First-principles data

copper antimony disulfide (CuSbS$_2$) (C2/c), (001) slab, 8.0 Å slab; HSE06 (remark: doubtful: it includes the strain energy of another functional's geometry); E$_{surf}$ 0.00 J/m^2
Np$_2$Rh$_2$In(100) surface (P4/mbm), 3.7 Å slab; HISS (remark: doubtful: it includes the strain energy of another functional's geometry); E$_{surf}$ 0.92 J/m^2
Li$_2$TlCl$_3$(010) surface (Immm), 10.2 Å slab; r2SCAN+SOC; E$_{surf}$ 0.15 J/m^2
AgInSTe(010) surface (Cc), 8.6 Å slab; PBEsol; E$_{surf}$ 0.34 J/m^2
Ti$_8$Nb(001) surface (I4/mmm), 4.0 Å slab; PET-MAD-S 1.6 (machine-learned potential); E$_{surf}$ 1.66 J/m^2
La$_3$PAs$_2$(010) surface (Immm), 12.1 Å slab; r2SCAN; E$_{surf}$ 0.64 J/m^2
CuBiS$_2$(11$\bar{2}$0) surface (R$\bar{3}$m), 6.3 Å slab; CHGNet 0.3.0 (machine-learned potential); E$_{surf}$ 0.20 J/m^2
Ag$_5$Al$_6$(100) surface (C2/m), 9.3 Å slab; PBEsol; E$_{surf}$ 1.01 J/m^2
Ni$_7$In$_3$(100) surface (C2/m), 13.0 Å slab; r2SCAN; E$_{surf}$ 1.49 J/m^2
Pd3Au4Cu (C2/m), (010) surface, 10.0 Å film; r2SCAN+SOC (remark: doubtful: it includes the strain energy of another functional's geometry); E$_{surf}$ 1.43 J/m^2
MgTaRh$_2$(100) surface (I4/mmm), 6.3 Å slab; PBEsol; E$_{surf}$ 2.15 J/m^2
Cd$_4$S$_3$Te(11$\bar{2}$0) surface (R3m), 4.2 Å slab; MACE-MPA-0 (machine-learned potential); E$_{surf}$ 0.18 J/m^2
BaMoSbO6 (P312), (11-20) surface, 10.8 Å film; r2SCAN; E$_{surf}$ 0.56 J/m^2
SrFeB(100) surface (P4/nmm), 5.5 Å slab; PBEsol; E$_{surf}$ 1.48 J/m^2
In$_5$AlAs$_3$Sb$_3$(110) surface (Amm2), 8.2 Å slab; TM (remark: doubtful: it includes the strain energy of another functional's geometry); E$_{surf}$ 0.50 J/m^2
Pd$_2$B(110) surface (Pnnm), 6.9 Å slab; r2SCAN; E$_{surf}$ 1.46 J/m^2